Simulation summary

DFT (r2SCAN) run on ordered In0.25Al0.75P (#215), Pb-for-Al substitution, an ordered alloy finished: unpaired-spin count for q = +1 = 0.0, unpaired-spin count for q = 0 = 1, unpaired-spin count for q = -1 = 0.0
DFT (r2SCAN) run on tetragonal lead titanate, Ce-for-Pb substitution (remark: the spin is unsure) finished: unpaired-spin count for q = +2 = 0.0, unpaired-spin count for q = +1 = 1, μ_Ce in the PAW sphere at defect charge state q = +1 = 0.90 μB
r²SCAN+rVV10 run on monoclinic As2Se3 (P21/c), Re on As's site, on the 4e site with 3 Se neighbours at a mean 2.43 Å (remark: a lower state may be missing; the spin is unsure) finished: unpaired-spin count for q = 0 = 0.0, unpaired-spin count for q = -1 = 1, unpaired-spin count for q = -2 = 0.0, μ_Re in the PAW sphere at defect charge state q = -1 = 0.81 μB
DFT (r2SCAN) run on cubic Y2O3 (Ia-3), Au on Y's site, on the 24d site with 6 O neighbours at a mean 2.28 Å (remark: the spin is unsure) finished: unpaired-spin count for q = -4 = 0.0
DFT (r2SCAN) run on ordered In0.5Al0.5P (#115), Li-for-In substitution finished: unpaired-spin count for q = -1 = 1, unpaired-spin count for q = -2 = 0.0
DFT (r2SCAN) run on fluorite ceria, Cu-for-Ce substitution (remark: the spin is unsure) finished: unpaired-spin count for q = +5 = 2, unpaired-spin count for q = +3 = 0.0, unpaired-spin count for q = +2 = 1, unpaired-spin count for q = -1 = 0.0
DFT (r2SCAN) run on ζ-niobium pentoxide, Pt-for-Nb substitution (remark: a lower state may be missing; the spin is unsure) finished: unpaired-spin count for q = -2 = 1, unpaired-spin count for q = -3 = 0.0, μ_Pt in the PAW sphere at defect charge state q = -2 = 0.41 μB
DFT (r2SCAN) run on Zn4SeS3 (P-43m), interstitial Si, an ordered alloy (remark: the spin is unsure; a lower state may be missing; the guest may have taken a host atom's site) finished: unpaired-spin count for q = +4 = 0.0
DFT (r2SCAN) run on Al8SbAs7 (F-43m), Pd on Al's site, an ordered alloy, on the 16e site with 3 As + 1 Sb neighbours at a mean 2.49 Å (remark: the spin is unsure; a lower state may be missing) finished: unpaired-spin count for q = 0 = 1, μ_Pd in the PAW sphere at defect charge state q = 0 = 0.27 μB
r²SCAN+rVV10 run on GaAlSb2 (P-4m2), interstitial Ni, an ordered alloy (remark: a lower state may be missing) finished: unpaired-spin count for q = +1 = 1, unpaired-spin count for q = 0 = 0.0, μ_Ni in the PAW sphere at defect charge state q = +1 = 0.33 μB
DFT (r2SCAN) run on zinc orthostannate (Zn2SnO4) (#91), Ba-for-Zn substitution, on the 4c site with 4 O neighbours at a mean 1.99 Å finished: unpaired-spin count for q = +1 = 1, unpaired-spin count for q = 0 = 0.0
DFT (r2SCAN) run on magnesium aluminate spinel (#227), Ni in an interstitial position (remark: a lower state may be missing) finished: unpaired-spin count for q = +4 = 0.0, unpaired-spin count for q = +3 = 1, unpaired-spin count for q = +2 = 2, unpaired-spin count for q = +1 = 1, unpaired-spin count for q = 0 = 0.0, unpaired-spin count for q = -2 = 0.0
DFT (r2SCAN) run on zinc selenide (ZnSe), Pd-for-Zn substitution (remark: the spin is unsure) finished: unpaired-spin count for q = 0 = 2, unpaired-spin count for q = -1 = 1, μ_Pd in the PAW sphere at defect charge state q = 0 = 0.90 μB, μ_Pd in the PAW sphere at defect charge state q = -1 = 0.58 μB
DFT (r2SCAN) run on ordered Sc0.125Al0.875N (#8), Ca-for-Al substitution, an ordered alloy, on the 2a site with 4 N neighbours at a mean 1.91 Å finished: unpaired-spin count for q = 0 = 1, unpaired-spin count for q = -1 = 0.0
DFT (r2SCAN) run on ferroelectric LiTaO3 (R3c), interstitial Cu (remark: the spin is unsure; a lower state may be missing) finished: unpaired-spin count for q = 0 = 1
DFT (r2SCAN) run on ordered Hf0.5Zr0.5O2 (#2), Co-for-Hf substitution, an ordered alloy finished: unpaired-spin count for q = +1 = 2, unpaired-spin count for q = -1 = 4, unpaired-spin count for q = -2 = 3, unpaired-spin count for q = -3 = 2, μ_Co in the PAW sphere at defect charge state q = +1 = 1.30 μB, μ_Co in the PAW sphere at defect charge state q = -1 = 3.02 μB
DFT (r2SCAN) run on ordered Mg0.5Zn0.5O (#26), Nb-for-Zn substitution, an ordered alloy (remark: the spin is unsure) finished: unpaired-spin count for q = +3 = 0.0, unpaired-spin count for q = +2 = 1, unpaired-spin count for q = +1 = 2, μ_Nb in the PAW sphere at defect charge state q = +2 = 0.75 μB, μ_Nb in the PAW sphere at defect charge state q = +1 = 1.49 μB
DFT (r2SCAN) run on silicon carbodiimide nitride (Si2CN4) (#41), Ga-for-C substitution (remark: the spin is unsure) finished: unpaired-spin count for q = 0 = 1, unpaired-spin count for q = -1 = 0.0, unpaired-spin count for q = -3 = 0.0
DFT (r2SCAN) run on ordered Ga0.25Al0.75P (#215), Ni-for-Al substitution, an ordered alloy finished: unpaired-spin count for q = 0 = 3, unpaired-spin count for q = -1 = 2, unpaired-spin count for q = -2 = 1, μ_Ni in the PAW sphere at defect charge state q = 0 = 1.33 μB, μ_Ni in the PAW sphere at defect charge state q = -1 = 1.20 μB, μ_Ni in the PAW sphere at defect charge state q = -2 = 0.72 μB